{"formula": "Mn₂S₃O", "sg": "#31", "xc": "PBEsol", "remark": "not the ground state", "DOS within ~0.4 eV of EF [states/eV per atom]": 0.445, "spin polarization near the Fermi level [%]": -1.31, "maximum site-projected spin moment [μB]": 2.703}
{"formula": "AlV₂O₄", "sg": "#74", "xc": "AM05", "DOS within ~0.4 eV of EF [states/eV per atom]": 0.506, "spin polarization near the Fermi level [%]": 88.36, "maximum site-projected spin moment [μB]": 2.255}